Ba3In8Al6Si6O35F2 (C2), antisite Al on the Si sublattice; the study of a defect (r2SCAN, against HSE06's band edges); defect formation energy at mid-gap under the most favorable growth conditions 1.59 eV
KCa2La2Fe2TiSbO12 (P-1); r2SCAN, with faces that a learned potential relaxed and DFT didn't; nanoparticle formation energy ΔE_f at a size of 5 nm, using slab models relaxed only with a machine-learned interatomic potential -2.675 eV per atom
Na2TiO3 (sodium titanium oxide) (Cc), (131) facet; DFT (r2SCAN) (remark: perhaps lowered by a distortion); γ_surf 0.9 J/m²
Sc2Ge2O7 (C2/c); DFT (r2SCAN); magnetic moment 0.0 Bohr magnetons per atom
Ag3VO4 (silver vanadium oxide) (P-43n); r2SCAN+U, with faces that a learned potential relaxed and DFT didn't; nanoparticle formation energy ΔE_f at a size of 5 nm, using slab models relaxed only with a machine-learned interatomic potential -1.114 eV per atom
CsTaWO5F2 (Cm), (001) surface; r2SCAN+rVV10; γ_surf 0.2 J/m²
Ga4SbAs3 (P-43m); r2SCAN+rVV10; modulus of elasticity in shear 43 GPa; E 107 GPa
Mg2HfO4 (magnesium hafnium oxide) (I4/mmm); hybrid DFT (HSE06); theoretical energy gap 5.4 eV
AgAu2TaSe4 (silver gold tantalum selenide) (P-42m), interstitial H; r2SCAN+rVV10, against HSE06's band edges; depth of the donor charge transition level from the CBM 1.12 eV; acceptor ionisation energy (E_A − E_V) 0.41 eV; trap depth of the deepest defect level, relative to the nearest band edge 0.41 eV; E_f(H_i⁺, E_F = E_VBM) 1.35 eV
CaLu2HfSe6 (calcium lutetium hafnium selenide) (C2/m); DFT (r2SCAN); K_0 39 GPa
NdMo6Sb2Te6 (R-3); DFT (r2SCAN); K_0 64 GPa
YBiAl2O6 (P21/m); DFT (r2SCAN); cell volume per atom 11 Å³ per atom